Formula  System  Functional  Remark  Result
non-crystalline In–Ga–Zn oxide with [In]:[Ga]:[Zn] = 3:1:1  In atom (bonded to 5 O at 2.09 to 2.29 Å), quenched structure 6, no defects  HSE06 on r²SCAN geometries  such values missed their lab check, which had only other elements; a learned potential made the glass  ¹¹⁵In quadrupole coupling C_Q (eQV_zz/h) 294 MHz
indium zinc oxide (amorphous, 1 In per 1 Zn)  In atom (bonded to 6 O; 2.72 Å from the defect) at an O vacancy holding two H (charge +2; as one H on metal and a hydroxyl; the missing O was bonded to 3 In and 1 Zn; nearest metals Zn at 1.8 Å, In at 2.2 Å, In at 2.3 Å, In at 2.8 Å and In at 3.0 Å)  r²SCAN  such values missed their lab check, which had only other elements; a learned potential made the glass  ¹¹⁵In quadrupole coupling C_Q (eQV_zz/h) -171 MHz; asymmetry ηQ of the quadrupole coupling tensor 0.63
indium zinc oxide (amorphous, 5 In per 1 Zn)  In atom (bonded to 6 O at 2.02 to 2.46 Å), quenched structure 3, no defects  r²SCAN  such values missed their lab check, which had only other elements; a learned potential made the glass  ¹¹⁵In quadrupole coupling C_Q (eQV_zz/h) 331 MHz; asymmetry ηQ of the quadrupole coupling tensor 0.81
indium gallium oxide (amorphous, 1 In per 1 Ga)  In atom (bonded to 5 O and 1 H; to 5 O without the defect; 1.94 Å from the defect) at an O vacancy with one H 3.4 Å away (charge -1; as H on metal; the missing O was bonded to 3 In and 1 Ga; the metals nearest to the vacant site are In at 1.5 Å, In at 2.0 Å, Ga at 2.2 Å, In at 3.3 Å and Ga at 3.6 Å)  LAK on r²SCAN geometries  such values missed their lab check, which had only other elements; a learned potential made the glass; metals trap two of the electrons, and in HSE06 such forms are almost never as stable as charge +1  ¹¹⁵In quadrupole coupling C_Q (eQV_zz/h) 329 MHz
amorphous InGaZnO4 generated with a cooling rate of 3 K/ps  In atom (bonded to 6 O; 3.58 Å from the defect) at interstitial H (charge +1; as a hydroxyl; nearest metals Ga at 2.3 Å, Ga at 2.6 Å, In at 2.8 Å, Zn at 2.9 Å and In at 3.0 Å)  r²SCAN  such values missed their lab check, which had only other elements; a learned potential made the glass; includes a lasting rearrangement of the glass  ¹¹⁵In quadrupole coupling C_Q (eQV_zz/h) 129 MHz; asymmetry ηQ of the quadrupole coupling tensor 0.60
non-crystalline In–Ga–Zn oxide with [In]:[Ga]:[Zn] = 2:1:1  In atom (bonded to 6 O; 3.60 Å from the defect) at an O vacancy (charge 0; the missing O was bonded to 1 In and 2 Ga; nearest metals Ga at 1.1 Å, Ga at 1.7 Å, In at 2.6 Å, In at 3.0 Å and Zn at 3.3 Å)  LAK on r²SCAN geometries  such values missed their lab check, which had only other elements; a learned potential made the glass  ¹¹⁵In quadrupole coupling C_Q (eQV_zz/h) -166 MHz
non-crystalline In–Ga–Zn oxide with [In]:[Ga]:[Zn] = 2:3:1  In atom (bonded to 5 O; 3.39 Å from the defect) at interstitial H (charge +1; as a hydroxyl; nearest metals Ga at 2.4 Å, Ga at 2.5 Å, In at 2.7 Å, Ga at 2.9 Å and Ga at 3.0 Å)  LAK on r²SCAN geometries  such values missed their lab check, which had only other elements; a learned potential made the glass  ¹¹⁵In quadrupole coupling C_Q (eQV_zz/h) -48 MHz
amorphous In-Ga-Zn oxide (In:Ga:Zn = 2:1:3)  In atom (bonded to 6 O; 3.10 Å from the defect) at an O vacancy (charge +2; the missing O was bonded to 1 In and 3 Zn; nearest metals Zn at 1.9 Å, Zn at 2.1 Å, In at 2.5 Å, Zn at 2.6 Å and Zn at 3.1 Å)  HSE06 on r²SCAN geometries  such values missed their lab check, which had only other elements; a learned potential made the glass  ¹¹⁵In quadrupole coupling C_Q (eQV_zz/h) 151 MHz
amorphous In-Ga-Zn oxide (In:Ga:Zn = 5:1:6)  In atom (bonded to 6 O; to 5 O without the defect; 3.78 Å from the defect) at an O vacancy with one H 2.5 Å away (charge -1; as H on metal; the missing O was bonded to 3 In; the metals nearest to the vacant site are In at 1.9 Å, In at 2.2 Å, In at 2.4 Å, In at 2.5 Å and Ga at 3.6 Å)  r²SCAN  such values missed their lab check, which had only other elements; a learned potential made the glass; it may ionize in a larger cell; metals trap two of the electrons, and in HSE06 such forms are almost never as stable as charge +1; includes a lasting rearrangement of the glass  ¹¹⁵In quadrupole coupling C_Q (eQV_zz/h) -125 MHz; asymmetry ηQ of the quadrupole coupling tensor 0.86
amorphous In-Ga oxide (In:Ga = 3:1)  In atom (bonded to 6 O; to 5 O without the defect; 2.72 Å from the defect) at interstitial H (charge +1; as a hydroxyl; nearest metals In at 2.7 Å, In at 2.7 Å, In at 2.8 Å, Ga at 3.1 Å and In at 3.5 Å)  HSE06 on r²SCAN geometries  such values missed their lab check, which had only other elements; a learned potential made the glass  ¹¹⁵In quadrupole coupling C_Q (eQV_zz/h) 188 MHz
indium zinc oxide (amorphous, 1 In per 2 Zn)  In atom (with a share of the trapped electrons; neighbours O at 2.15, 2.21, 2.28, 2.31 and 2.34 Å; nearest metal Zn at 2.74 Å; 1.95 Å from the defect) at an O vacancy (charge 0; the missing O was bonded to 3 In and 2 Zn; nearest metals Zn at 1.6 Å, In at 1.9 Å, In at 2.4 Å, Zn at 2.4 Å and In at 2.7 Å)  HSE06 on r²SCAN geometries  such values missed their lab check, which had only other elements; a learned potential made the glass; includes a lasting rearrangement of the glass  ¹¹⁵In quadrupole coupling C_Q (eQV_zz/h) -169 MHz; asymmetry ηQ of the quadrupole coupling tensor 0.22
amorphous In2O3  In atom (bonded to 5 O; 3.53 Å from the defect) at an O vacancy holding two H (charge 0; as two H on metals; the missing O was bonded to 4 In; nearest metals In at 2.0 Å, In at 2.2 Å, In at 2.3 Å, In at 2.4 Å and In at 3.3 Å)  HSE06 on r²SCAN geometries  such values missed their lab check, which had only other elements; a learned potential made the glass  ¹¹⁵In quadrupole coupling C_Q (eQV_zz/h) 252 MHz
non-crystalline In–Ga–Zn oxide with [In]:[Ga]:[Zn] = 5:1:3  In atom (bonded to 6 O; 3.92 Å from the defect) at an O vacancy with one H 2.4 Å away (charge -1; as H on metal; the missing O was bonded to 2 In, 1 Ga and 1 Zn; the metals nearest to the vacant site are In at 1.5 Å, In at 1.8 Å, Zn at 2.6 Å, Ga at 2.9 Å and Zn at 3.7 Å)  r²SCAN  such values missed their lab check, which had only other elements; a learned potential made the glass; it may ionize in a larger cell; metals trap two of the electrons, and in HSE06 such forms are almost never as stable as charge +1  ¹¹⁵In quadrupole coupling C_Q (eQV_zz/h) 115 MHz; asymmetry ηQ of the quadrupole coupling tensor 0.69
indium gallium oxide (amorphous, 1 In per 2 Ga)  In atom (bonded to 6 O; 3.96 Å from the defect) at interstitial H (charge -1; as H on metal; nearest metals Ga at 1.7 Å, In at 1.9 Å, Ga at 3.0 Å, Ga at 3.3 Å and In at 3.3 Å)  r²SCAN  such values missed their lab check, which had only other elements; a learned potential made the glass; usually not the lowest form at this charge  ¹¹⁵In quadrupole coupling C_Q (eQV_zz/h) -184 MHz; asymmetry ηQ of the quadrupole coupling tensor 0.66
non-crystalline In–Ga–Zn oxide with [In]:[Ga]:[Zn] = 3:2:1  In atom (bonded to 6 O; 3.54 Å from the defect) at an O vacancy (charge +2; the missing O was bonded to 2 In and 1 Ga; nearest metals Ga at 2.1 Å, In at 2.4 Å, In at 2.4 Å, In at 3.5 Å and Ga at 3.7 Å)  r²SCAN  such values missed their lab check, which had only other elements; a learned potential made the glass  ¹¹⁵In quadrupole coupling C_Q (eQV_zz/h) -222 MHz; asymmetry ηQ of the quadrupole coupling tensor 0.12
amorphous In-Zn oxide (In:Zn = 2:1)  In atom (bonded to 6 O at 2.07 to 2.57 Å), defect-free, quenched sample 4  HSE06 on r²SCAN geometries  such values missed their lab check, which had only other elements; a learned potential made the glass; the sign means little, as η is near 1  ¹¹⁵In quadrupole coupling C_Q (eQV_zz/h) 180 MHz
non-crystalline In–Ga–Zn oxide with [In]:[Ga]:[Zn] = 1:4:1  In atom (bonded to 5 O; to 6 O without the defect; 2.52 Å from the defect) at an O vacancy holding one H (charge +1; as H on metal; the missing O was bonded to 1 In and 2 Ga; nearest metals Ga at 2.1 Å, In at 2.5 Å, Ga at 2.6 Å, Ga at 3.2 Å and Ga at 3.4 Å)  LAK on r²SCAN geometries  such values missed their lab check, which had only other elements; a learned potential made the glass  ¹¹⁵In quadrupole coupling C_Q (eQV_zz/h) 278 MHz
amorphous In-Ga-Zn oxide (In:Ga:Zn = 4:2:3)  In atom (bonded to 4 O and 1 H; to 4 O without the defect; 2.03 Å from the defect) at an O vacancy holding one H (charge -1; as H on metal; the missing O was bonded to 2 In and 2 Zn; nearest metals In at 1.7 Å, In at 2.1 Å, Zn at 2.3 Å, Zn at 2.3 Å and In at 3.2 Å)  LAK on r²SCAN geometries  such values missed their lab check, which had only other elements; a learned potential made the glass; metals trap two of the electrons, and in HSE06 such forms are almost never as stable as charge +1  ¹¹⁵In quadrupole coupling C_Q (eQV_zz/h) -338 MHz
amorphous In-Ga oxide (In:Ga = 2:1)  In atom (with a share of the trapped electrons; neighbours O at 2.18, 2.24, 2.25 and 2.36 Å; nearest metal In at 3.08 Å; 1.6 Å from the defect) at an O vacancy holding one H (charge -1; as H on metal; the missing O was bonded to 2 In and 2 Ga; nearest metals In at 1.6 Å, In at 2.0 Å, Ga at 2.2 Å, Ga at 3.0 Å and Ga at 3.3 Å)  LAK on r²SCAN geometries  such values missed their lab check, which had only other elements; a learned potential made the glass; it may ionize in a larger cell; metals trap two of the electrons, and in HSE06 such forms are almost never as stable as charge +1; includes a lasting rearrangement of the glass  ¹¹⁵In quadrupole coupling C_Q (eQV_zz/h) -171 MHz; asymmetry ηQ of the quadrupole coupling tensor 0.49
non-crystalline In–Ga–Zn oxide with [In]:[Ga]:[Zn] = 1:3:2  In atom (bonded to 5 O; to 6 O without the defect; 3.68 Å from the defect) at an O vacancy with one H 2.2 Å away (charge -1; as H on metal; the missing O was bonded to 3 Ga; the metals nearest to the vacant site are Ga at 1.6 Å, Ga at 1.6 Å, Ga at 2.5 Å, Ga at 3.2 Å and Ga at 3.3 Å)  HSE06 on r²SCAN geometries  such values missed their lab check, which had only other elements; a learned potential made the glass; metals trap two of the electrons, and in HSE06 such forms are almost never as stable as charge +1  ¹¹⁵In quadrupole coupling C_Q (eQV_zz/h) -451 MHz
non-crystalline In–Ga–Zn oxide with [In]:[Ga]:[Zn] = 4:1:1  In atom (bonded to 5 O; 3.62 Å from the defect) at interstitial H (charge +1; as a hydroxyl; nearest metals Zn at 2.3 Å, Ga at 2.5 Å, In at 2.6 Å, In at 3.4 Å and In at 3.4 Å)  LAK on r²SCAN geometries  such values missed their lab check, which had only other elements; a learned potential made the glass; includes a lasting rearrangement of the glass  ¹¹⁵In quadrupole coupling C_Q (eQV_zz/h) -259 MHz
non-crystalline In–Ga–Zn oxide with [In]:[Ga]:[Zn] = 1:2:1  In atom (bonded to 6 O; 3.96 Å from the defect) at interstitial H (charge +1; as a hydroxyl; nearest metals Ga at 2.5 Å, Zn at 2.5 Å, Zn at 2.6 Å, In at 2.8 Å and Ga at 3.0 Å)  HSE06 on r²SCAN geometries  such values missed their lab check, which had only other elements; a learned potential made the glass  ¹¹⁵In quadrupole coupling C_Q (eQV_zz/h) 193 MHz
indium gallium oxide (amorphous, 1 In per 5 Ga)  In atom (bonded to 5 O and 1 H; to 5 O without the defect; 2.34 Å from the defect) at interstitial H (charge -1; as H on metal; nearest metals Ga at 1.6 Å, In at 2.3 Å, Ga at 3.0 Å, In at 3.1 Å and Ga at 3.2 Å)  r²SCAN  such values missed their lab check, which had only other elements; a learned potential made the glass; usually not the lowest form at this charge  ¹¹⁵In quadrupole coupling C_Q (eQV_zz/h) 129 MHz; asymmetry ηQ of the quadrupole coupling tensor 0.76
amorphous In-Ga-Zn oxide (In:Ga:Zn = 1:1:2)  In atom (bonded to 5 O; 2.70 Å from the defect) at interstitial H (charge +1; as a hydroxyl; nearest metals Zn at 2.5 Å, Zn at 2.5 Å, In at 2.7 Å, In at 2.7 Å and In at 2.7 Å)  LAK on r²SCAN geometries  such values missed their lab check, which had only other elements; a learned potential made the glass; includes a lasting rearrangement of the glass  ¹¹⁵In quadrupole coupling C_Q (eQV_zz/h) -257 MHz
non-crystalline In–Ga–Zn oxide with [In]:[Ga]:[Zn] = 10:1:1  In atom (bonded to 5 O; 2.55 Å from the defect) (the lower in coupling of 2 such) at interstitial H (charge +1; as a hydroxyl; nearest metals In at 2.5 Å, In at 2.6 Å, In at 2.6 Å, In at 2.7 Å and In at 3.2 Å)  HSE06 on r²SCAN geometries  such values missed their lab check, which had only other elements; a learned potential made the glass  ¹¹⁵In quadrupole coupling C_Q (eQV_zz/h) -295 MHz